Simulation summary

In2GaAlNP3 (Cm) / r²SCAN / avg. NN distance (In) 2.386 Å